r²SCAN+rVV10 run on yttrium carbide (Y4C5) (space group Pbam, no. 55) finished: D_calc = 4.81 g cm⁻³, ΔE vs. competing phases = 3 meV per atom, crystal binding energy relative to isolated atoms = 6.70 eV per atom, DOS(EF) = 0.35 per eV per atom
r2SCAN meta-GGA run on ZrTeO5 (space group C2/c, no. 15) finished: D_calc = 5.61 g cm⁻³, ΔE vs. competing phases = -31 meV per atom, crystal binding energy relative to isolated atoms = 5.33 eV per atom